Calculated properties

At the GGA-PBEsol level, SnZn2HgS4 (space group P-42m, No. 111) shows a formation energy of -0.4 eV/atom.

At the vdW-DF3-opt1 level, LiMgLa2Au4Zn4 (space group C2/m, No. 12) shows a formation energy of -0.6 eV/atom.

At the r²SCAN level, Sc6RuTeSe (space group P-6, No. 174) shows a formation energy of -0.9 eV/atom.

According to r²SCAN, Pd6NiIn5 (space group Immm, No. 71) has a formation energy of -0.5 eV/atom.